DFT results

When a neutral Cu interstitial in Ba3HfTi2O9 [Cmm2] (30-atom cell, from the pure elements) is calculated with SevenNet-l3i5 (machine-learned potential), the ΔE_f is 4.50 eV. When a sheet of HfSeTe [P3m1] (2 layers) is calculated with DFT (LDA), the electronic density of states near the Fermi level (within about 0.2 eV) is 0.234 states/eV per atom. When monoclinic Zn₄CdHgS₆ (zinc cadmium mercury sulfide) [Pm] is calculated with MACE-MPA-0+D3(BJ) (machine-learned potential), the polycrystalline transverse sound velocity is 2.156 km/s and the Debye temperature derived from elastic moduli is 260.1 K. We ran PET-MAD-S 1.6 (machine-learned potential) on 1T'-TaTe₂ (remark: doubtful: it includes the strain energy of another functional's geometry) and found that its formation energy from the elements is -0.42 eV/atom.